[HISS] H-decorated O vacancy near the interface of amorphous Al2O3 on amorphous In3GaZn2O8, 1.3 Å deep in a-Al2O3, measured from interface 1 (remark: one site in one model; one charge is only metastable; the passivant doesn't stay bonded at the defect; includes a wider rearrangement of the stack; its depth differs with its charge; the same calculation in HSE06 missed its lab check): (+3/+1) charge transition level above the VBM of amorphous In3GaZn2O8 = 3.53 eV
[TASK] N-decorated O vacancy near the interface of amorphous HfO2 on amorphous In3GaZn2O8, 6.4 Å deep in a-In3GaZn2O8, measured from interface 1 (remark: one site in one model; a metastable level in HSE06; the glass itself may hold the carrier; the same calculation in HSE06 missed its lab check): (0/-1) charge transition level above the VBM of amorphous In3GaZn2O8 = 0.81 eV